Simulation summary

| Crystal | System | Theory | Remark | Result |
|---|---|---|---|---|
| interstitial H in amorphous In-Hf-Zn-O with an In:Hf:Zn atomic ratio of 3:1:2 | realization no. 5 of the 145-atom cell | DD-PBE0 + transition-state theory with r2SCAN prefactors | a learned potential made the glass; the activation energy is too high, to judge by measurements on In-Ga-Zn oxides | activation energy of the defect diffusion coefficient, charge +1, 100–400 °C 1.24 eV; lg(D_0 / cm² s⁻¹), charge state +1, Arrhenius fit over 100–400 °C -1.8 |
| elementary step SiH2Cl2* → SiH2Cl* + Cl* on CoSi2(111) (Si termination) with PF3 pre-adsorbed at 1.8 per nm² | 1.12 nm² surface supercell | rev-vdW-DF2 | not checked against measurements | reaction energy E_rxn, non-interacting separate adsorbates -0.57 eV |
| all-amorphous ZrO2-on-Al2O3 stack | Zr atom (bonded to 7 O at 2.12 to 2.36 Å; 1.9 Å from the defect's centre; 2.6 Å into the amorphous ZrO2 from the interface) at an O vacancy (charge 0; 4.2 Å into the amorphous ZrO2 from the interface) in a stack | r2SCAN ΔSCF on HSE06 geometries | atoms' shifts narrowly missed their lab check; one small model of the interface; includes a wider rearrangement of the stack | ΔBE(Zr 3d) vs. the interior mean of defect-free amorphous ZrO2 -1.09 eV |
| gaseous Zr(SH)3 | name: tris(sulfanyl)zirconium | binary-encounter-Bethe (BEB) theory on G0W0 levels//ωB97X-D3(BJ) | not checked against measurements | total electron-impact ionization cross section Q_ion(50 eV) 17.9 Å²; total electron-impact ionization cross section Q_ion(70 eV) 18.0 Å²; total electron-impact ionization cross section Q_ion(100 eV) 16.7 Å²; total electron-impact ionization cross section Q_ion(200 eV) 12.5 Å²; total electron-impact ionization cross section Q_ion(500 eV) 6.99 Å²; total electron-impact ionization cross section Q_ion(1000 eV) 4.16 Å² |
| amorphous In-Ga-Zn-O (In:Ga:Zn = 3:1:2) | O atom (bonded to 2 In and 1 Ga; 3.32 Å from the defect) at an O vacancy (charge 0; the missing O was bonded to 2 In, 1 Ga and 1 Zn; nearest metals In at 1.7 Å, Ga at 1.8 Å, In at 2.7 Å, Zn at 2.7 Å and Ga at 3.6 Å) | r2SCAN meta-GGA | not checked against measurements; a learned potential made the glass; with the core hole its sign may differ | initial-state contribution to the O 1s binding energy shift from the average over O atoms in the defect-free film -0.56 eV; initial-state contribution to the O 1s binding energy shift, referenced to the same atom with no defect present -0.27 eV |
| gaseous Dy2C20Cl2H20 in the saturated vapor over solid Dy(C5H5)2Cl | chain structure, space group P212121, 4 formula units per primitive cell | r2SCAN+rVV10//rev-vdW-DF2 | the same calculation in rev-vdW-DF2 missed its lab check on differences between like compounds; melting and decomposition are ignored; a very soft mode may overstate the entropy and pressure | vapour-phase mole fraction at the temperature where the vapour pressure reaches 1 Torr 1 |
| InP (F-43m) with Hg on 6.25% of the In sites (1.2×10²¹ cm⁻³) | periodic array of neutral dopants, at the undoped r2SCAN+rVV10 lattice, no spin-orbit coupling | LAK on r2SCAN geometries | not checked against measurements | folding-corrected band slope dE/dk at the Fermi surface relative to the undoped band's 1.01; retained spectral weight (unfolded band, Fermi surface) 73 %; Hg character of the band at the Fermi surface 8.5 %; projected weight of the undoped band on the atom to be replaced, at the Fermi surface 1.7 % |
| near-interface V_O–S defect in the Al2O3/GaN(0001) stack | Al2O3/GaN interface #1 (Ga-polar, (0001)), 0.8 Å on the amorphous Al2O3 side | r2SCAN meta-GGA | one site in one model; a lower structure may be missing; not checked against measurements | passivation reaction energy (negative if exothermic) exchanging atoms with orthorhombic S8 (Fermi level at mid-gap of GaN) -1.20 eV; passivation reaction energy (negative if exothermic) from H2S, releasing H2 (Fermi level at mid-gap of GaN) -0.92 eV |
| O_i near the SiO2/4H-SiC(1-100) interface | d = 4.7 Å into a-SiO2 (interface 2), coordination 1 O + 1 Si for charge 0 and 2 Si for charge -2 | r2SCAN meta-GGA | one site in one model; shallow levels aren't counted | equilibrium defect charge at E_F − E_V = 0, referenced to the 4H-SiC valence band 0.00 e; most stable charge state when E_F lies at the CBM of 4H-SiC -2 e |
| the reaction Al(N(CH3)2)2(MeCp)* → Al(N(CH3)2)2* + (MeCp)* on Al-terminated D023-ZrAl3(110) | - | RPBE//rev-vdW-DF2 | - | activation energy (E_a) relative to the adsorbed reactant state 0.37 eV; saddle-point energy with respect to the gaseous reactant -0.64 eV |
| non-crystalline GeS2 | one triplet O2 molecule, guest in the most stable position of one cell, its centre 3.28 Å from the nearest atom of the empty glass, nearest guest–host pair O–S at 3.15 Å | rev-vdW-DF2 on r2SCAN+rVV10 geometries | not checked against measurements; a learned potential made the glass; the search can miss sites where the gas takes an electron or reacts | E(host + dissolved gas) − E(host) − E(free gas) -0.23 eV |
| TS-1 of the aqueous Si–N bond cleavage of Si(NH2)2F–N(SiH3)2 (cluster representing Si3N4) by OH⁻ with N(CH3)4⁺ | 3 further explicit waters, etchant at 1 mol/L, its parts already together, associative path; at this point: Si-O forms and H transfer | B3LYP-D4/C-PCM | - | distance between the central Si and the leaving N 1.741 Å; unsigned wavenumber of the imaginary mode 86 cm^-1; length of the partially formed Si-O bond 2.468 Å; angle θ between the incipient bond and the bond to the leaving group (LG) 84 degrees |
| clean monoclinic HfO2(-111) slab | C atom (bonded to 3 H and N; C-N 1.45 Å; one of 9 alike) of intact adsorbed Ta(NMe2)5, adsorbate coverage of 0.76 per nm² | r2SCAN on r2SCAN+rVV10 geometries | partly dissociated, with a bond stretched by over 18% | Bader atomic charge q(C) in the electronic ground state 0.40 e; final-state Bader charge of C, including the core-hole charge -0.76 e; gain in QTAIM electron population of the adsorbate due to the core hole (exaggerates the charge transfer) 0.19; spread of the C 1s initial-state shifts across like atoms (highest minus lowest) 0.64 eV |
| 4H-SiC | Rh_i center, 4H polytype, charge +3, atom: Rh with 6 C at 2.16 to 2.20 Å and 6 Si at 2.18 to 2.67 Å, part of the defect | HSE06 ΔSCF on r2SCAN geometries | such values missed their lab check, which had only other elements | Rh 3d XPS chemical shift vs. interstitial Rh (q = -1) 4.82 eV |
| gas-phase dissociation Zr(SiH3)(NMe2)3 → Zr(SiH3)(NMe2)2 + NMe2 | - | ωB97M-V//ωB97X-D3(BJ) | not checked against measurements | 0 K bond dissociation energy 4.04 eV |
| restructured α-cristobalite-phase SiO2(101) with NH2 present, after adsorbing 0.6 HF per square nanometre | surface unit cell of 1.63 nm² | r2SCAN+rVV10 | from a provisional projection; the surface is metastable, as it has a lower form | average Si-O back-bond ICOHP before surface modification (bonds that stay intact, surface Si that receives 1 added F) -8.91 eV; final-state average ICOHP of the unbroken back bonds to O of surface Si atoms having 1 added F neighbors -9.21 eV |
| hydrogen-terminated (100) surface of Si0.5Ge0.5 in the 2×1 reconstruction, each dimer atom singly capped, following adsorption of 6.5 oxygen atoms per square nanometer | removal of one surface atom as GeO(g), surface unit cell of 1.23 nm² | HSE06//r2SCAN+rVV10 | not checked against measurements; a rebuilt layer, which a real surface needn't reach; an upper bound; one random arrangement of the alloy | ΔE_rem (minimum over sites found, any ligands supplied by the surface) 5.14 eV |
| H3O⁺-mediated Ga–N bond hydrolysis in GaF2(H2O)–NHGa(OH)2(H2O) (GaN cluster model) in aqueous solution | hydrolytic pathway, 1 M etchant, 3 added explicit waters | B3LYP-D4/C-PCM | this method missed its lab check; the metal has fewer neighbors than in many solids, so may react far more easily than its film; the metal may hold too few waters; ωB97M-V's barriers on metals are below measured ones; forms with a further bridge, which can be much lower, were left out | ΔG at 25 °C from the lower to the upper of the two points defining the ωB97M-V barrier 64.2 kJ mol⁻¹ |
| rhombohedral YOF | Se_O center | DD-RSH-CAM | a charge may not be stable; the carriers may be the host's own; the host's gap may be too wide | acceptor level (−1/0) above E_v 7.22 eV; acceptor level (−1/0) below E_c 1.31 eV; double acceptor level (−2/−1) above E_v 7.44 eV; double acceptor level (−2/−1) below E_c 1.09 eV; triple acceptor level (−3/−2) above E_v 7.68 eV; triple acceptor level (−3/−2) below E_c 0.84 eV |
| amorphous Ga-Zn oxide (Ga:Zn = 1:1) | O atom (of a hydroxyl; neighbours Ga at 1.85 Å (which has 4 O), Zn at 1.97 Å (4 O); H at 0.984 Å; 0.98 Å from the defect) at interstitial H (charge +1; as a hydroxyl; nearest metals Ga at 2.4 Å, Zn at 2.5 Å, Ga at 2.6 Å, Zn at 3.1 Å and Zn at 3.1 Å) | LAK ΔSCF on r2SCAN geometries | a learned potential made the glass; includes a lasting rearrangement of the glass; without the cell's charged background, about 0.2 eV higher per unit of positive charge | oxygen 1s core-level binding energy minus its mean value in the film without defects 1.34 eV |
| •N≡Si2Ga center near the Si3N4 interface with polar Al0.25Ga0.75N surfaces | Al0.25Ga0.75N(0001) metal face/a-Si3N4 interface 1, 1.4 Å into the Si3N4 | r2SCAN meta-GGA | one site in one model; the carrier is trapped on other atoms nearby; the same calculation in HSE06 missed its lab check | trap energy E_T − E_V for the 0/-1 transition, with respect to the Al0.25Ga0.75N valence band 1.03 eV |
| AlN(10-10), with one OH on each top Al and one H on each top N | etch step *Al + *NH + HCl(g) + H2O(g) → *Al-Cl + *NH-H + H2O(g) (HCl splitting its H-Cl bond over Al and NH, with H2O as the proton's relay), 0.93 nm² cell | HSE06-D3(BJ)//r2SCAN+rVV10 | not checked against measurements; a better way to the gas may need less; the surface is metastable, as it has a lower form | desorption energy of the gas-phase product 0.46 eV |
| single Re atom on Se-deficient freestanding monolayer InSe, one Se atom removed from the top surface | - | rev-vdW-DF2 on r2SCAN+rVV10 geometries | not checked against measurements; assumes that the spin changes freely; leaving the opening costs more | trans-sheet penetration energy barrier measured from the deepest adsorption or binding site 2.65 eV |
| reaction CH3OH* → CH2OH* + H* on Ir(111) precovered with 1.9 hfac per nm² | 1.61 nm² cell, hfac: hexafluoroacetylacetonate | harmonic transition-state theory on RPBE//rev-vdW-DF2 | any barrier to entering the layer is left out | decadic logarithm of the reactive sticking coefficient at 300 °C in the absence of blocking by the layer -15.0 |
| 3-atom Zn cluster on H-covered Si(100)-(2×1), each dimer atom bearing one H | adsorbed without reacting with the surface | rev-vdW-DF2 | the same calculation in r2SCAN+rVV10 missed its lab check | ΔE(upright or heaped − flat-lying) -0.19 eV |
| AsH3 adsorbed on hydroxylated bixbyite Y2O3(111) with 3.1 × 10¹⁴ bridging OH per cm² | 0.52 intact molecules per nm² | HSE06-D3//r2SCAN+rVV10 | not checked against measurements | E_ads (negative for stable adsorption) -0.58 eV |
| a-InGaZnO4 obtained at a quenching rate of 3 K ps⁻¹ | Ga atom (neighbours O at 1.75, 1.77 and 1.78 Å; nearest metal Ga at 3.07 Å; 2.72 Å from the defect) at an O vacancy (charge +2; the missing O was bonded to 1 Ga and 2 Zn; nearest metals Zn at 2.2 Å, Ga at 2.7 Å, Zn at 2.8 Å, Zn at 3.0 Å and Ga at 3.5 Å) | LAK on r2SCAN geometries | such values missed their lab check; a learned potential made the glass; includes a lasting rearrangement of the glass | ⁷¹Ga quadrupole coupling constant (C_Q) 62.2 MHz; EFG asymmetry parameter η 0.17 |
| the aqueous equilibrium [Sr(C3H2O4)(H2O)7] ⇌ [Sr(C3H2O4)(OH)(H2O)5]⁻ + H2O + H⁺ | ligand, in any protonation state: malonate | ωB97M-V/C-PCM//B3LYP-D4 with no outer waters and a literature proton hydration energy | the same calculation in ωB97M-V/SMD missed its lab check | pK_a at 25 °C 17.4 |
| a single Ni adatom on monolayer 1T-PtS2 | - | transition-state theory on r2SCAN+rVV10 | this method missed its lab check on barriers | site-to-site jump frequency per path along the easiest direction at 25 °C 2.1e+07 s⁻¹; site-to-site jump frequency per path along the easiest direction at 100 °C 2.3e+08 s⁻¹; site-to-site jump frequency per path along the easiest direction at 250 °C 3.6e+09 s⁻¹; site-to-site jump frequency per path along the easiest direction at 400 °C 1.6e+10 s⁻¹ |
| tetragonal (P4mm) BaTiO3(001) sandwiched between short-circuited Pt(001) electrodes | 17 cation planes thick, ending in BaO, fcc Pt strained to fit the film, abrupt single-domain model, with Sr in place of all the outermost cations at its top interface, at the top electrode | LDA on r2SCAN+rVV10 geometries | the same calculation in r2SCAN+rVV10 missed its lab check; includes any change in the interface's bonding | ferroelectric modulation of the electron barrier height (polarisation away from minus towards the electrode) 0.36 eV |
| F⁻-induced Si–O bond scission in the SiO2 model cluster SiF3-OSiH3 in water | associative alternative to the lowest reaction path identified, at 1 M etchant with 4 more explicit waters | ωB97M-V/SMD//B3LYP-D4 | this method missed its lab check; rough, as a constrained structure stands in for a saddle | Gibbs free energy barrier at 25 °C (largest rise from the reactants or any preceding minimum) 31.9 kJ mol⁻¹ |
| (100) face of bare copper | ordered monolayer of the thiol C7H8S (R-SH → RS* + ½ H2, R = benzyl), surface density 4.51 molecules per nm², 2 in each cell | rev-vdW-DF2 | this kind of calculation missed its lab check; without the metal adatoms that real thiolates bind | film thickness from the topmost atom of the uncoated substrate to the topmost atom of the monolayer, ignoring hydrogen 6.5 Å |